Simulation summary

bare Al(110) following chlorine adsorption, 17.8 × 10¹⁴ cm⁻² Cl added, removal of one surface atom as AlCl2(g), 0.90 nm^2 surface supercell
functional: rev-vdW-DF2//r2SCAN+rVV10
remark: not checked against measurements; a rebuilt layer, which a real surface needn't reach; an upper bound
E_removal (easiest site found, any ligands from the surface): 2.37 eV

initially bare amorphous Al2O3 surface after substitution of 2 F for each of 2.7 O atoms per nm², removal of one surface atom as AlF3(g), 1.11 nm^2 surface supercell
functional: r2SCAN+rVV10
remark: not checked against measurements; a rebuilt layer, which a real surface needn't reach; an upper bound; one patch of a glass that a learned potential made; the slab may be too thin
E_removal (easiest site found, any ligands from the surface): 5.24 eV

Si(111), each top Si atom capped by one H, after adsorption of 10.4 H nm⁻², removal of one surface atom as SiH4(g), 1.15 nm^2 surface supercell
functional: HSE06//r2SCAN+rVV10
remark: not checked against measurements; a rebuilt layer, which a real surface needn't reach; an upper bound
E_removal (easiest site found, any ligands from the surface): 3.99 eV

fluorinated wurtzite-type ZnO(10-10) (restructured, F-bearing) after a surface HF uptake of 3.0 molecules/nm², removal of one surface atom as H2O(g), 1.34 nm^2 surface supercell
functional: HSE06//r2SCAN+rVV10
remark: not checked against measurements; a rebuilt layer, which a real surface needn't reach; an upper bound
E_removal (easiest site found, any ligands from the surface): 1.88 eV

bare Ir(111) following bromine adsorption, 11.8 × 10¹⁴ cm⁻² Br added, removal of one surface atom as IrBr3(g), 0.76 nm^2 surface supercell
functional: rev-vdW-DF2//r2SCAN+rVV10
remark: not checked against measurements; a rebuilt layer, which a real surface needn't reach; an upper bound
E_removal (easiest site found, any ligands from the surface): 3.06 eV

OH/H2O-terminated GaN(0001) (3:1, one ligand on every top Ga) after HF adsorption at 7.6 nm⁻², removal of one surface atom as NH3(g), 1.05 nm^2 surface supercell
functional: rev-vdW-DF2//r2SCAN+rVV10
remark: not checked against measurements; a rebuilt layer, which a real surface needn't reach; an upper bound; the polar slab has an unscreened field; the starting surface has a lower form
E_removal (easiest site found, any ligands from the surface): 0.46 eV

anatase TiO2(101) after O-to-Br exchange of 2.6 O atoms/nm² (2 Br per O removed), starting from the clean surface, removal of one surface atom as TiBr4(g), 1.16 nm^2 surface supercell
functional: r2SCAN+rVV10
remark: not checked against measurements; an upper bound
E_removal (easiest site found, any ligands from the surface): 6.21 eV

clean rutile SnO2(110) surface after O → 2 Cl exchange at 2.3 O sites per nm², removal of one surface atom as SnCl4(g), 1.29 nm^2 surface supercell
functional: rev-vdW-DF2//r2SCAN+rVV10
remark: not checked against measurements; an upper bound; sensitive to the slab's thickness
E_removal (easiest site found, any ligands from the surface): 7.55 eV

initially clean monoclinic HfO2(-111) with 1.5 × 10¹⁴ O atoms per cm² replaced, each by 2 F atoms, removal of one surface atom as HfF4(g), 1.31 nm^2 surface supercell
functional: r2SCAN+rVV10
remark: not checked against measurements; an upper bound
E_removal (easiest site found, any ligands from the surface): 8.40 eV

initially bare Cu(110), after adsorbing 8.4 Br per nm², removal of one surface atom as CuBr(g), 0.72 nm² cell
functional: r2SCAN+rVV10
remark: not checked against measurements; an upper bound
E_removal (easiest site found, any ligands from the surface): 3.60 eV

GaAs(110) + 1.5 Cl/nm² (adsorbed on the bare surface), removal of one surface atom as GaCl(g), 1.35 nm^2 surface supercell
functional: RPBE//r2SCAN+rVV10
remark: not checked against measurements; an upper bound
E_removal (easiest site found, any ligands from the surface): 1.34 eV

initially bare Si0.5Ge0.5(100), with buckled dimers (p(2×2)), after adsorbing 9.8 F per nm², removal of one surface atom as SiF4(g), 1.23 nm^2 surface supercell
functional: r2SCAN+rVV10
remark: not checked against measurements; a rebuilt layer, which a real surface needn't reach; an upper bound; one random arrangement of the alloy
E_removal (easiest site found, any ligands from the surface): 1.44 eV

bare W(110) following fluorine adsorption, 14.2 × 10¹⁴ cm⁻² F added, removal of one surface atom as WF4(g), 0.85 nm^2 surface supercell
functional: r2SCAN+rVV10
remark: not checked against measurements; an upper bound
E_removal (easiest site found, any ligands from the surface): 6.06 eV

InP(110) + 4.1 Cl/nm² (adsorbed on the bare surface), removal of one surface atom as InCl3(g), 1.47 nm^2 surface supercell
functional: HSE06//r2SCAN+rVV10
remark: not checked against measurements; a rebuilt layer, which a real surface needn't reach; an upper bound
E_removal (easiest site found, any ligands from the surface): 3.53 eV

initially bare amorphous InGaZnO4, after adsorbing 6.0 HCl per nm², removal of one surface atom as H2O(g), 1.16 nm² cell
functional: HSE06//r2SCAN+rVV10
remark: not checked against measurements; a rebuilt layer, which a real surface needn't reach; an upper bound; one patch of a glass that a learned potential made
E_removal (easiest site found, any ligands from the surface): 0.76 eV

4H-SiC(0001), with one H on each top Si atom, removal of one surface atom as SiH(g), 0.98 nm^2 surface supercell
functional: rev-vdW-DF2//r2SCAN+rVV10
remark: not checked against measurements; an upper bound; on the hexagonally stacked one of this polytype's two terraces
E_removal (easiest site found, any ligands from the surface): 9.76 eV

TiN(100), starting from the clean surface, with 8.4 N per nm² each exchanged for 3 F, removal of one surface atom as TiF(g), 0.71 nm^2 surface supercell
functional: RPBE//r2SCAN+rVV10
remark: not checked against measurements; a rebuilt layer, which a real surface needn't reach; an upper bound
E_removal (easiest site found, any ligands from the surface): 3.72 eV

Mo(110) + 0.5 ML O (2×1, 3-fold hollow) + 10.7 F(ads) per nm², removal of one surface atom as MoO2F2(g), 1.12 nm^2 surface supercell
functional: RPBE//r2SCAN+rVV10
remark: not checked against measurements; a rebuilt layer, which a real surface needn't reach; an upper bound
E_removal (easiest site found, any ligands from the surface): -0.58 eV

hydroxylated bixbyite In2O3(111), with 3.4 bridging OH per nm², after replacing 2.3 OH per nm² by Br, removal of one surface atom as InBr3(g), 1.78 nm² cell
functional: rev-vdW-DF2//r2SCAN+rVV10
remark: not checked against measurements; an upper bound
E_removal (easiest site found, any ligands from the surface): 7.43 eV

bare Ag(111) following chlorine adsorption, 20.8 × 10¹⁴ cm⁻² Cl added, removal of one surface atom as Ag(g), 0.86 nm^2 surface supercell
functional: RPBE//r2SCAN+rVV10
remark: not checked against measurements; a rebuilt layer, which a real surface needn't reach; an upper bound
E_removal (easiest site found, any ligands from the surface): 2.20 eV

initially bare MgO(100), after replacing 8.5 O per nm² by 2 F each, removal of one surface atom as MgF2(g), 1.41 nm² cell
functional: HSE06//r2SCAN+rVV10
remark: not checked against measurements; a rebuilt layer, which a real surface needn't reach; an upper bound
E_removal (easiest site found, any ligands from the surface): 4.35 eV

bare Ni(111) following hydrogen adsorption, 1.6 × 10¹⁴ cm⁻² H added, removal of one surface atom as Ni(g), 0.62 nm^2 surface supercell
functional: r2SCAN+rVV10
remark: not checked against measurements; an upper bound; its electronic state is in doubt
E_removal (easiest site found, any ligands from the surface): 6.16 eV

rearranged form of amorphous SiO2 with F, after adsorbing 2.8 HF per nm², removal of one surface atom as H2O(g), 1.45 nm² cell
functional: HSE06//r2SCAN+rVV10
remark: not checked against measurements; a rebuilt layer, which a real surface needn't reach; an upper bound; one patch of a glass that a learned potential made
E_removal (easiest site found, any ligands from the surface): 0.38 eV

β-Si3N4(0001) with 6.0 F and 6.0 NH per nm², after replacing 0.7 N per nm² by 3 F each, removal of one surface atom as SiF4(g), 1.50 nm² cell
functional: HSE06//r2SCAN+rVV10
remark: not checked against measurements; a rebuilt layer, which a real surface needn't reach; an upper bound
E_removal (easiest site found, any ligands from the surface): 3.72 eV

MoS2 monolayer after replacement of 2.9 S/nm² with 2 O per S, removal of one surface atom as MoO3(g), 1.40 nm^2 surface supercell
functional: r2SCAN+rVV10
remark: not checked against measurements; a rebuilt layer, which a real surface needn't reach; an upper bound; this coverage is unstable against its neighbours, or a lower structure was missed
E_removal (easiest site found, any ligands from the surface): 5.35 eV

initially clean NiSi(010) (Pnma setting, b the shortest axis) after adsorption of 10.6 Cl/nm², removal of one surface atom as NiCl2(g), 1.13 nm^2 surface supercell
functional: r2SCAN+rVV10
remark: not checked against measurements; a rebuilt layer, which a real surface needn't reach; an upper bound; the starting surface has a lower form
E_removal (easiest site found, any ligands from the surface): 4.18 eV

RuAl(110) + 8.0 F/nm² (adsorbed on the bare surface), removal of one surface atom as RuF5(g), 1.00 nm^2 surface supercell
functional: r2SCAN+rVV10
remark: not checked against measurements; a rebuilt layer, which a real surface needn't reach; an upper bound; its electronic state is in doubt; r2SCAN+rVV10's magnetism here may be an artefact
E_removal (easiest site found, any ligands from the surface): 14.32 eV

AlN(10-10), with one NH2 on each top Al and one H on each top N, after adsorbing 8.6 HCl per nm², removal of one surface atom as NH3(g), 0.93 nm² cell
functional: rev-vdW-DF2//r2SCAN+rVV10
remark: not checked against measurements; an upper bound
E_removal (easiest site found, any ligands from the surface): 0.68 eV

restructured fluorinated (-111)-oriented monoclinic ZrO2 surface with F, after exchanging 0.8 × 10¹⁴ O atoms/cm² for 2 F apiece, removal of one surface atom as ZrF4(g), 1.33 nm^2 surface supercell
functional: HSE06//r2SCAN+rVV10
remark: not checked against measurements; a rebuilt layer, which a real surface needn't reach; an upper bound
E_removal (easiest site found, any ligands from the surface): 1.70 eV

originally adsorbate-free Ge(100) with buckled dimer rows in p(2×2) order, with 1.6 Br nm⁻² added by adsorption, removal of one surface atom as GeBr2(g), 1.28 nm^2 surface supercell
functional: r2SCAN+rVV10
remark: not checked against measurements; an upper bound
E_removal (easiest site found, any ligands from the surface): 3.98 eV

initially bare CoSi2(111), ending in a Si-Co-Si trilayer, after adsorbing 0.9 H per nm², removal of one surface atom as Co(g), 1.10 nm^2 surface supercell
functional: RPBE//r2SCAN+rVV10
remark: not checked against measurements; an upper bound
E_removal (easiest site found, any ligands from the surface): 5.92 eV